DFT results

Q: What does DFT-PBEsol give for In replacing Cu in chalcopyrite CuAlS2 [I-42d, tetragonal] (1/8 substitution)?
A: The calculated max. energy gap near E_F is 0.687 eV and the calculated electronic gap between occupied and empty levels is 0.687 eV.
As measured, undoped CuAlS2 (chalcopyrite, I-42d) has a band gap of 3.49 eV (direct).

Task: estimate the HISS result for SrAu2ZnSn(100) [I-4m2, tetragonal] (d_slab = 6.6 Å).
Answer: work function Φ 3.91 eV

Q: What does DFT-PBEsol give for MgRh2Ga4 [P42/mnm, tetragonal]?
A: The D(E) averaged from about 0.4 eV below to about 0.4 eV above E_F is 0.384 states/eV per atom.

Task: estimate the DFT-r2SCAN result for neutral antisite Te on the Bi sublattice in Pt2BiTe3 [P-3m1, trigonal] (36-atom cell, chemical potentials of the pure elements).
Answer: energy of formation -0.35 eV

Q: What does DFT-HSE06 give for Pt replacing Pd (site 2 of 3) in Ba2Pd4ZnAs3 [P-4m2, tetragonal] (1/16 substitution) (remark: doubtful: the cells may differ in a second way, such as a distortion that only some of them made, so their differences needn't come from the stated change)?
A: The D(E) averaged from about 0.4 eV below to about 0.4 eV above E_F is 0.368 states/eV per atom.

Q: What does r2SCAN+D3(BJ) give for Zr3PTe14 [P1, triclinic] (pair in the close arrangement) (remark: doubtful: the cells may differ in a second way, such as a distortion that only some of them made, so their differences needn't come from the stated change)?
A: The pair binding energy (negative = bound) is -0.367 eV.

Q: What does BEEF-vdW give for Co21B6Sn2 [Fm-3m] (remark: doubtful: it includes the strain energy of another functional's geometry)?
A: The E_f is -0.13 eV/atom.

Task: estimate the rVV10 result for vanadium replacing Ta (site 2 of 2) in HfZrTa2Se8 [Cm, monoclinic] (1/4 substitution).
Answer: substitution energy E_sub 0.18 eV

Q: What does DFT-PBEsol give for LaNiAgSi2 [P4/nmm, tetragonal]?
A: The D(E) averaged from about 0.2 eV below to about 0.2 eV above E_F is 0.349 states/eV per atom, the G_VRH is 69.98 GPa, the isotropic Young's modulus in the Voigt–Reuss–Hill (VRH) scheme is 176.4 GPa, the elastic stiffness constant C11 is 211.7 GPa, the elastic stiffness constant C12 is 62.08 GPa and the elastic stiffness constant C13 is 90.35 GPa.

Task: estimate the vdW-DF-cx result for Ti6MoCu [I4/mmm, tetragonal].
Answer: D(E) averaged from about 0.4 eV below to about 0.4 eV above E_F 1.269 states/eV per atom

Q: What does PBEsol+D3 give for the (010) surface of MgHgZnTe3 [Cm] (6.7 Å film)?
A: The IP is 5.29 eV.

Task: estimate the DFT-PBEsol result for Au3Sn3Bi [R-3, rhombohedral].
Answer: B_0 69 GPa

Task: estimate the DFT-r2SCAN result for Pb replacing Al (site 1 of 2) in WPt12Al3 [P4/mmm, tetragonal] (1/6 substitution).
Answer: D(E) averaged from about 0.4 eV below to about 0.4 eV above E_F 0.474 states/eV per atom

Task: estimate the DFT-r2SCAN result for Au8ZnAl2(100) [P-1, triclinic] (d_slab = 9.0 Å) (remark: doubtful: the cells may differ in a second way, such as a distortion that only some of them made, so their differences needn't come from the stated change).
Answer: surface energy per unit area 0.89 J m⁻²

Q: What does DFT-HSE06 give for CsGaBiH [P3m1, trigonal]?
A: The calculated max. energy gap near E_F is 0.263 eV and the calculated electronic gap between occupied and empty levels is 0.263 eV.

Q: What does r2SCAN+rVV10 give for Pd3Zn2O8(110) [C2/m, monoclinic] (d_slab = 10.0 Å)?
A: The CBM depth below vacuum is 6.37 eV.

Task: estimate the DFT (LDA) result for Ti2AlN [P63/mmc].
Answer: D(E) averaged from about 0.4 eV below to about 0.4 eV above E_F 0.451 states/eV per atom

Task: estimate the PET-MAD-S 1.6 (machine-learned potential) result for Fr3K2AgP2 [R-3m, rhombohedral].
Answer: B_0 22 GPa

Task: estimate the HSE06+D3 result for a 2D form of Zr2S3Se [C2/m, monoclinic] (1-layer).
Answer: CBM depth below vacuum 5.04 eV

Q: What does SevenNet-l3i5 (machine-learned potential) give for Sc8BiSbTe6 [Immm, orthorhombic]?
A: The B_0 is 64 GPa.

Q: What does MACE-MPA-0 (machine-learned potential) give for TaV3Co2 [Fmm2]?
A: The transverse sound velocity v_t of the polycrystalline aggregate is 2.007 km s⁻¹ and the Θ_D (elastic) is 284.7 K.

Q: What does DFT-r2SCAN give for a neutral Ca vacancy in PbFCl-type CaHCl [P4/nmm] (48-atom cell)?
A: The mean outward relaxation of the nearest neighbours around the defect is 0.157 Å and the maximum displacement of a host atom from its unrelaxed position is 0.158 Å.

Task: estimate the DFT-HSE06 result for Ti replacing W in scheelite-type BaWO4 (1/8 substitution).
Answer: substitution energy E_sub 3.62 eV

Q: What does DFT-r2SCAN give for Ni7Al3(010) [C2/m, monoclinic] (d_slab = 7.3 Å)?
A: The surface energy per unit area is 2.41 J m⁻².